| formula | space group | functional | remark | result |
|---|---|---|---|---|
| La(HCO2)3 | R3m | r2SCAN+rVV10 | - | heat of formation -1.6 eV atom⁻¹ |
| H1 Hf2 Ir3 Zr3 | P63/mcm | DFT-r2SCAN | - | atomic volume 17 Å^3/atom |
| Ag2 S4 Sb1 Tm1 | P2 | DFT-r2SCAN | - | potential well depth ΔE of the polar state 8.4 meV atom⁻¹; polarisation switching energy barrier Eb 14.6 meV atom⁻¹ |
| Ge1 Mg1 Zn1 | P4/nmm | r2SCAN, for the best-conducting or the mean polarisation | above a zero of ε1 at 1.14 eV that is too damped to count | lowest plasmon excitation energy (polarization-averaged or polarized along the best-conducting direction) 14.40 eV |
| P1 Sb1 Se3 | R3m | r2SCAN+rVV10 | - | ρ_calc 5.40 g cm⁻³; decomposition energy (negative if stable) 143 meV atom⁻¹; E_coh 2.94 eV atom⁻¹ |
| Cl1 Hg1 O3 P1 | P21 | DFT-HSE06 | - | computed energy band gap 4.3 eV |
| La1 Mg1 Pd1 | P-62m | DFT-PBEsol | - | electron-phonon resistivity at 300 K 58 uOhm cm |
| Au3 K3 P2 | R-3m | DFT-PBEsol | - | ρ_calc 6.15 g cm⁻³ |